First-principles data

a Si dangling bond (backed by two Si and one O) with added S near the interface of HfO2/SiO2 on Si(001), 0.6 Å into the Si from interface 1, the upper (001) face of Si against SiO2 by HISS (remark: one site in one model; the site was built around H, so may be tight; a lower structure may be missing; the passivant also bonds to other atoms; its rebonding leaves an atom further out short of a bond; not checked against measurements) → binding energy (positive if bound) relative to a free S atom (charge 0 before and after) 3.45 eV, binding energy (positive if bound) relative to a free S atom (Fermi level at the VBM of Si) 2.95 eV, binding energy (positive if bound) relative to a free S atom (Fermi level at mid-gap of Si) 3.45 eV
S-containing As vacancy near the interface of Al2O3 on an As-terminated In0.5Ga0.5As(001) surface, d = 1.1 Å into In0.5Ga0.5As, interface 1: upper As-term. In0.5Ga0.5As(001)/Al2O3 by HISS (remark: one site in one model; not checked against measurements) → binding energy (positive if bound) relative to a free S atom (charge +1 before and after) 5.35 eV, binding energy (positive if bound) relative to a free S atom (Fermi level at the VBM of In0.5Ga0.5As) 4.57 eV, binding energy (positive if bound) relative to a free S atom (Fermi level at mid-gap of In0.5Ga0.5As) 5.35 eV, binding energy (positive if bound) relative to a free S atom (Fermi level at the CBM of In0.5Ga0.5As) 5.35 eV